Simulation summary

We ran optB88-vdW//r2SCAN+rVV10 on RuO4 adsorbed on a full inhibitor layer of benzotriazole (bound by benzotriazole + OH* → C6H4N3* + H2O; 2.1 per nm²) on amorphous SiO2 with 4.1 OH/nm² (1.45 nm² cell) (remark: not checked against measurements; one patch of a glass that a learned potential made; the slab has a lower form) and found that its molecular ΔE_ads (negative for binding) is -0.73 eV.
We ran optB88-vdW//r2SCAN+rVV10 on MoO2Cl2 adsorbed on a full inhibitor layer of benzoic acid (bound by PhCOOH + NH2* → C7H5O2* + NH3; 4.3 per nm²) on amorphous Si3N4 with 4.3 NH2 and 4.3 NH per 100 Å² of surface (1.16 nm² cell) (remark: not checked against measurements; one patch of a glass that a learned potential made; the slab has a lower form) and found that its molecular ΔE_ads (negative for binding) is -0.51 eV.
We ran rev-vdW-DF2//r2SCAN+rVV10 on tricarbonyl(trimethylenemethane)ruthenium adsorbed on a full inhibitor layer of trimethoxy(propyl)silane (bound by Si(nPr)(OMe)3 → SiC5H13O2* + CH2O* + ½ H2; 2.0 per nm²), less one molecule per cell, on bare W(110) (1.48 nm² cell) (remark: not checked against measurements; the adsorbed molecule has taken so much charge that it has all but reacted; the reference layer relaxed to a lower form) and found that its molecular ΔE_ads (negative for binding) is -4.01 eV.
When HfCl4 adsorbed on a full inhibitor layer of pyridine (bound by pyridine → C5H4N* + ½ H2; 4.5 per nm²) on bare TiN(100) surface (1.78 nm² cell) is calculated with rev-vdW-DF2//r2SCAN+rVV10 (remark: not checked against measurements), the molecular ΔE_ads (negative for binding) is -0.33 eV.
When HfCl4 adsorbed on a full inhibitor layer of 3-hexyne (bound by hexyne → C6H9* + ½ H2; 3.2 per nm²) on bare Ru(0001) (1.57 nm² cell) is calculated with r2SCAN+rVV10 (remark: not checked against measurements), the molecular ΔE_ads (negative for binding) is -0.49 eV.